When the N–H complex (N_As–H_i) in gallium arsenide (charge 0, spin 1/2, about C3v symmetry, nucleus: As with 4 Ga at 2.43 to 2.45 Å, 2.43 Å from the atom with the most spin, mean of 3 alike) is calculated with r²SCAN on HSE06 geometries (remark: the isotropic part lacks core polarization; in a test radical the isotropic part was over 25% off the all-electron value), the A_iso(⁷⁵As) is 75.1 MHz and the axial hyperfine interaction parameter b for ⁷⁵As (where A∥ = a + 2b) is 14.6 MHz.